formula  symmetry  case  method  remark  result  expt.
VO₂  #63  -  PBEsol+DMFT  -  maximum PM-phase persistent d-shell moment 1.910 μB; maximum short-time (τ = 0) d-shell moment 2.149 μB  -
AlSCl  #11  neutral chlorine vacancy, simulation box of 48 atoms  optB88-vdW  -  net spin magnetization integrated over the cell 1 μB; maximum site-projected spin moment 0.673 μB  -
VZn₂AcN₄  #121  neutral nitrogen vacancy, relative to the pure elements, supercell of 32 atoms  DFT-r2SCAN  -  E_form 2.57 eV  -
ScInSnF6  P3  sheet, 2 layers  DFT-HSE06  -  computed band gap E_g 3.23 eV  -
Heusler Co₂FeGe  -  -  DFT-HSE06  -  electronic DOS in a window of about ±0.4 eV centered on the Fermi energy 0.117 states/eV per atom; spin polarisation of the electronic states near the Fermi level 95.57 %; maximum site-projected spin moment 3.295 μB  -
TeBr4  P-1  neutral Li interstitial, 30-atom cell  DD-PBE0  doubtful  computed maximum bandgap in the neighbourhood of the Fermi energy 1.518 eV  -
In₃N₂P  #36  substitutional cadmium on the indium site (site 3 of 3), 1 in every 12 substituted  OFR2  -  electronic DOS in a window of about ±0.4 eV centered on the Fermi energy 0.132 states/eV per atom  -
Pd₉Ti₂Y  #123  substitutional platinum on the palladium site (site 4 of 4), 1 in every 18 substituted  DFT-r2SCAN  -  a 3.964 Å; lattice constant c 11.87 Å; ⟨d⟩ from the doped site to its 12 NNs 2.815 Å; ΔV/V (per-atom volumes) 0.123 %  -
wurtzite-stannite SnHgAg₂S₄  -  substitutional selenium on the sulfur site (site 2 of 3), 1 in every 16 substituted  r2SCANh  -  computed maximum bandgap in the neighbourhood of the Fermi energy 0.965 eV; computed HOMO-LUMO energy gap ΔE_HL 0.965 eV  undoped SnHgAg2S4 (wurtzite-stannite, Pmn21): band gap 1.32 eV
HgSbP(112̄0) surface  #156  9.6 Å slab  optB86b-vdW  -  ionisation energy 4.34 eV  -
ZnLa₃N(112̄0) surface  #167  3.5 Å slab  DFT-HSE06  -  electronic DOS in a window of about ±0.2 eV centered on the Fermi energy 0.549 states/eV per atom  -
La2AgSi  P21/m  -  DFT-r2SCAN  -  a 6.290 Å; b 4.484 Å; lattice constant c 8.478 Å  -